DFT results

We ran HSE12 on the (111) facet of Cu3Au-type ZrPt$_3$ (6.9-Å-thick slab) (remark: doubtful: it includes the strain energy of another functional's geometry) and found that its E$_{surf}$ is 2.08 J/m2.

When a slab model of the (100) surface of Nb$_4$SiBi$_2$ (roughly 10 angstroms thick, using the ordered phase's crystallographic axes, outermost niobium atoms replaced by titanium) is calculated with HSE06, the electronic DOS in a window of about ±0.2 eV centered on the Fermi energy is 0.556 states/eV per atom.

When the (010) facet of Y$_2$SSe$_2$ (Immm, No. 71) (8.4-Å-thick slab) is calculated with HSE06, the E$_{surf}$ is 0.44 J/m2.

When a neutral native Li interstitial (Li$_{\mathrm{i}}$) in trilithium arsenide (P6$_3$/mmc, No. 194) (24 atoms per supercell) is calculated with rev-vdW-DF2 (remark: doubtful), the M$_{tot}$ per cell is 0.259 μB and the maximum atom-resolved spin moment is 0.010 μB.

We ran r2SCAN on Sc$_3$Pt$_2$Sn$_3$ (P$\bar{6}$2m, No. 189) and found that its ΔE$_f$ is -0.97 eV/atom.

When the (110) surface of Au5Cu4Ge (P4/mmm) (8.8 Å film) is calculated with r2SCAN, the calculated band gap E$_g$ is 0.00 eV.

We ran r2SCAN+D3(BJ)-ATM+SOC on TaTe$_3$ (P2$_1$/m, No. 11) (remark: doubtful: it includes the strain energy of another functional's geometry) and found that its ΔE$_f$ is -0.34 eV/atom.

We ran PBEsol on the (100) facet of chromium diphosphide (C2/m, No. 12) (14.1-Å-thick slab) and found that its electronic DOS in a window of about ±0.2 eV centered on the Fermi energy is 0.406 states/eV per atom.